DFT results

Task: estimate the r²SCAN with semicore states result for a Zn atom (bonded to 4 O at 1.91 to 2.05 Å) in am-InGaZnO4 (defect-free, quenched sample 8) (remark: such values missed their lab check; a learned potential made the glass).
Answer: nuclear quadrupole coupling constant C_Q of ⁶⁷Zn 21.8 MHz

Task: estimate the r2SCAN result for the vacancy-hydrogen pair (V_O–H_i) in α-aluminum oxide (charge -3, C1 symmetry, atom: the defect's H, with 2 Al as neighbours).
Answer: largest eigenvalue of the on-site force-constant matrix (all other atoms held fixed) 13.9 eV/Å², middle eigenvalue of the on-site force-constant matrix with all other atoms held fixed 8.28 eV/Å², self-force constant along the softest principal axis with the rest of the lattice frozen 3.40 eV/Å² and harmonic zero-point energy difference (H minus D) 78 meV

Q: What does binary-encounter-Bethe (BEB) theory on Hartree-Fock orbitals with an ωB97M-V threshold give for gaseous Ta(NEtMe)3 (name: tris(ethylmethylamido)tantalum) (remark: not checked against measurements; Hartree-Fock's electronic state may differ from DFT's)?
A: The 8 eV total electron ionisation (EI) cross-section is 2.10 Å², the 10 eV total electron ionisation (EI) cross-section is 3.37 Å², the 12 eV total electron ionisation (EI) cross-section is 4.95 Å², the 15 eV total electron ionisation (EI) cross-section is 8.00 Å², the 20 eV total electron ionisation (EI) cross-section is 15.4 Å² and the 30 eV total electron ionisation (EI) cross-section is 26.5 Å².

Q: What does RPBE on r²SCAN geometries give for Ag solute in WSi2 (tungsten disilicide) (I4/mmm) (rich limits set by the pure elements or spontaneous vacancies, ignoring other compounds) (remark: not checked against measurements; may not be converged with the cell's size; this route is in doubt)?
A: The W-rich equilibrium activation enthalpy of interstitial diffusion, with its most stable site as the zero of energy is 7.34 eV and the Si-rich equilibrium activation enthalpy of interstitial diffusion, with its most stable site as the zero of energy is 6.89 eV.

Q: What does r²SCAN ΔSCF give for an O atom (bonded to 4 Hf at 2.12 to 2.29 Å; 4.1 Å into the amorphous HfO2 from the electrode's outer plane) in a stack of a-HfO2 between two TaN(001) contacts (remark: atoms' shifts narrowly missed their lab check; one small model of the interface; the oxide's binding energies are probably too high)?
A: The Fermi-level-referenced O 1s binding energy (calibrated with one measured line) is 531.68 eV.

Q: What does optB88-vdW//rev-vdW-DF2 give for the reaction Mo(PF3)6* → Mo(PF3)5* + PF3* on Si-terminated hexagonal MoSi2(10-11) (remark: this method puts whole depositions too far uphill)?
A: The surface reaction energy ΔE, each adsorbate in its own cell is -0.58 eV.

Task: estimate the r²SCAN+rVV10 result for Ta(NtBu)(NEt2)3 adsorbed on bare Mo(110) (coverage 0.65 per nm², intact).
Answer: largest change in carbon-hydrogen bond length on adsorption 0.037 Å

Task: estimate the r²SCAN-D4/SMD//B3LYP-D4 result for the aqueous cleavage of the Ti-O bond of Ti(OH)2F-OTi(OH)3 (a cluster model of TiO2) by HF with H3O⁺ (3 further explicit waters, etchant at 1 mol/L, its parts already together, a path on which the metal first binds the new group) (remark: this method missed its lab check; the vibrations don't confirm a saddle; includes the metal's uptake of water; the metal may hold too few waters; forms with a further bridge, which can be much lower, were left out).
Answer: ΔG_TS1 vs. isolated reactants (Ti–F bond making plus 2 H transfers, T = 25 °C) 25.1 kJ/mol

Task: estimate the B2GP-PLYP-D3(BJ)//ωB97X-D3(BJ) result for the electron-attachment-induced cleavage of vapor-phase NbCl4 into neutral NbCl3 and the atomic chlorine anion (remark: not checked against measurements).
Answer: Eth (thermochemical, 0 K) 0.68 eV

Q: What does rev-vdW-DF2 with HSE06 band edges give for boron-site chromium (Cr_B) in cubic boron arsenide (F-43m) (with the pure elements as reservoirs) (remark: not checked against measurements)?
A: The formation energy with the Fermi level at midgap is 3.24 eV and the ground-state defect charge for EF − EV = Eg/2 is 0.00 e.

Q: What does ωB97M-V//ωB97X-D3(BJ) give for dissociative ionization of gaseous Si5H12 to Si(SiH3)3⁺ + SiH3 + 2e⁻ by electron impact (remark: not checked against measurements)?
A: The Eth (thermochemical, 0 K) is 10.29 eV.

Task: estimate the B3LYP-D4/C-PCM result for the fourth transition state in the aqueous cleavage of the Si-N bond of Si(NH2)3-NHSi(OH)3 (a cluster model of silicon nitride) by F⁻ (3 further explicit waters, etchant at 1 mol/L, associative path; at this point: H transfer).
Answer: Si–N_LG distance (LG: leaving group) 2.027 Å and modulus of the imaginary frequency ωi 958 cm^-1

Task: estimate the PBE0-D4//rev-vdW-DF2 result for solid Rh2(C11H19N2)4 (C11H19N2 has SMILES CC(C)(C)c1cc(C(C)(C)C)[n-]n1) (molecular crystal, space group C2/c, 2 formula units per primitive cell) (remark: the same calculation in rev-vdW-DF2 missed its lab check on differences between like compounds; melting and decomposition are ignored; this method overstates metal-organics' vapor pressures, on average over tenfold).
Answer: log10(p_vap/Pa) at 25 °C -7.7, log10(p_vap/Pa) at 250 °C 3.5, log10(p_vap/Pa) at 300 °C 4.7, log10(p_vap/Pa) at 350 °C 5.8 and solid–vapour equilibrium temperature at 1 Torr 480 K

Task: estimate the PBEsol result for NaCl-type MgO with 1 Be substituted for Mg per 16 formula units ((001) film clamped to the lattice of VN, space group Cm, pseudocubic axes a ≤ b) (remark: not checked against measurements; includes local shifts around the defects).
Answer: average a-axis polar displacement of magnesium atoms 0.009 Å, average b-axis polar displacement of magnesium atoms 0.009 Å, average polar displacement of Mg along c 0.023 Å and ionic polarisation using formal charges 9.1 μC/cm2

Q: What does r2SCAN give for hafnium-site silicon (Si_Hf) in monoclinic hafnia (neutral, Si relaxed off the site)?
A: The 7th shortest Si···O contact distance among O atoms adjacent to Si or to its initial position is 2.87 Å and the Si–O stretching force constant for the 7th nearest O among the neighbors of Si and of its initial site is -1.5 eV/Å².

Q: What does r2SCAN give for N interstitial at the perfect screw dislocation in Si (silicon) (Fd-3m) (Burgers vector 1/2⟨110⟩, line along ⟨110⟩, core structure: glide set, reconstructed with a double period, one defect per 15.4 Å of line) (remark: not checked against measurements)?
A: The charge transition level ε(0/-1) at the dislocation core, relative to the bulk VBM is 0.51 eV, the Fermi level above the bulk VBM at which the defect in the bulk changes between charge states +1 and 0 is 0.24 eV and the Fermi level above the bulk VBM at which the defect in the bulk changes between charge states 0 and -1 is 0.57 eV.

Task: estimate the r2SCAN result for H_O in a-InGaO (In:Ga = 1:2) (charge -1, with H bonded to In at 1.71 Å, In at 2.33 Å, and 2.33 Å from the nearest O) (remark: a learned potential made the glass; this method's wavenumbers just missed their lab check).
Answer: ω_max of H (harmonic) 1894 cm^-1 and Bader charge of the hydrogen atom -0.41 e

Q: What does r2SCAN give for polar Pca2₁ ZrO2 containing Mg on 3.12% of cation sites together with compensating O-site vacancies on 1.56% of O sites (stress-free, one quasi-random Zr31MgO63 cell, uniform polarization reversal through the tetragonal structure) (remark: the same calculation in r2SCAN+rVV10 missed its lab check; real films switch at far lower fields)?
A: The homogeneous-switching coercive field from the path's steepest slope, forward is 8.6 MV/cm and the intrinsic Ec from the steepest slope of the path (backward) is 6.7 MV/cm.

Q: What does rev-vdW-DF2 give for cyclo[CCCHCHCH] adsorbed on Si-terminated ZrSi2(021) (axes c < a < b)?
A: The minimum adsorbate–surface C–Si distance is 1.91 Å, the minimum adsorbate–surface C–Zr distance is 2.56 Å, the longest carbon-carbon bond length in the adsorbate is 1.50 Å and the C-H bond length of the adsorbed species is 1.09 Å.

Q: What does PBEsol on rescaled r²SCAN geometries give for an isolated [100] nanowire with a diameter of 0.92 nm, made of Al3Sc (scandium trialuminide) (Pm-3m) (16 atoms per repeat, as Al12Sc4)?
A: The electronic density of states at the Fermi energy, N(EF) is 0.389 states/(eV atom).

Q: What does scalar-relativistic r²SCAN give for the titanium–krypton neutral-atom pair in isolation (lowest electronic state found, classical scattering by the repulsive part of the potential, Ti striking Kr at rest, by laboratory energy) (remark: not checked against measurements)?
A: The Sn(E = 157 eV) is 307 eV Å², the Sn(E = 471 eV) is 544 eV Å², the Sn(E = 1571 eV) is 905 eV Å² and the Sn(E = 4714 eV) is 1320 eV Å².

Q: What does r2SCAN give for B in place of Si at the Σ = 5 (210) symmetric tilt grain boundary (tilt axis [001]) in fluorite NiSi2 (substituting on the most open Si site, one solute atom per 1.30 nm²) (remark: not checked against measurements)?
A: The segregation energy from substitutional solution in the NiSi2 bulk (negative when the solute is bound) is -0.67 eV.

Q: What does PBE0-D3(BJ) give for gaseous CuCl(OH2)?
A: The dipole moment μ is 8.18 D, the orbital energy of the HOMO is -6.77 eV, the computed HOMO-LUMO separation is 5.08 eV, the vibrational zero-point energy is 68.6 kJ/mol, the S⦵(298 K) is 302 J/(mol K) and the harmonic wavenumber of the strongest infrared band is 431 cm^-1.

Q: What does HSE06 give for Sn on P's site in zinc-blende AlP (F-43m) (charge -1)?
A: The isotropic on-site force constant of Sn is 12.5 eV/Å².

Task: estimate the scalar-relativistic r²SCAN result for the tin–tantalum neutral-atom pair in isolation (lowest electronic state found, spin-unrestricted).
Answer: ⟨S**2⟩ at r = 0.9 Å 0.77, ⟨S**2⟩ at r = 1 Å 0.75, ⟨S**2⟩ at r = 1.1 Å 0.75, ⟨S**2⟩ at r = 1.2 Å 3.78, ⟨S**2⟩ at r = 1.3 Å 3.79 and ⟨S**2⟩ at r = 1.4 Å 3.79

Task: estimate the r²SCAN+rVV10 result for the reaction CH3* + H* → CH4(g) (recombinative desorption) at an atom of a step's edge and the lower terrace's nearest (Si-CH3 and C-H) on otherwise H-covered 4H-SiC(000-1) with bilayer steps (2.62 nm² cell) (remark: a state with two lone dangling bonds may have a lower, spin-polarized form).
Answer: ZPE contribution to the reaction energy, taken to the separated products -0.11 eV

Q: What does r²SCAN + transition-state theory with r²SCAN vibrations give for the silicon vacancy (V_Si) in TaSi2 (tantalum disilicide) (P6222) (remark: this method missed its lab check on diffusion in compounds)?
A: The log10(D_defect,c / cm² s⁻¹) at 300 °C is -10.1.

Task: estimate the LDA result for α-PbO2-type TiO2 with 1 Mg for Ti and 1 O vacancy in 8 formula units (lowest arrangement found, stress-free) (remark: the same calculation in r2SCAN+rVV10 missed its lab check; these methods wrongly put other TiO2 phases below rutile; the α-PbO2-type cell's phonons weren't tested).
Answer: E_rel (rutile reference) 3.3 meV per formula unit

Q: What does CCSD(T)//ωB97X-D3(BJ) give for the gas-phase dissociation Te(iPr)2 → Te(iPr) + iPr (remark: not checked against measurements; a structure keeps a stray imaginary mode)?
A: The BDE(0 K) is 2.10 eV.

Task: estimate the PBEsol on HSE06 geometries result for the nitrogen-vacancy pair (N_O–V_O) in tetragonal rutile stannic oxide (charge +2, spin 1/2, about C2v symmetry, nucleus: O with 3 Sn at 2.04 to 2.11 Å, 2.85 Å from the atom with the most spin, mean of 4 alike).
Answer: a_iso(¹⁷O) 0.22 MHz, anisotropic part b of the ¹⁷O hyperfine interaction (A∥ = a_iso + 2b) -4.96 MHz, quadrupolar coupling constant χ of oxygen-17 6.26 MHz and spin density integrated over the atom's Voronoi cell 0.026 electrons

Q: What does PBEsol give for Al on Ru's site at the prismatic ⟨a⟩ edge dislocation in Ru (P63/mmc) (Burgers vector 1/3⟨11-20⟩, line along [0001], glide plane (1-100), one defect per 8.5 Å of line)?
A: The dNN(Al) at the dislocation core is 2.58 Å, the Löwdin Q(Al), core site is -0.51 e, the separation between the most favourable binding site and the centre of the dislocation core is 1.6 Å and the percentage excess in Voronoi volume at its preferred site in the pristine core is 21.2 %.

Task: estimate the PBE0-D3(BJ) result for the gas-phase reaction Sn(allyl)2 → Sn(allyl) + allyl.
Answer: shortest Sn-C bond length to the leaving ligand in the reactant 2.254 Å, longest Sn-C bond length to the leaving ligand in the reactant 4.102 Å, total Wiberg-Mayer bond order to the dissociating ligand 0.81, k_rel (relaxed force constant) of the bond undergoing dissociation 137 N/m, q_Bader(LG), reactant (LG = leaving group) -0.45 e and electronic dissociation energy to frozen fragments 239 kJ/mol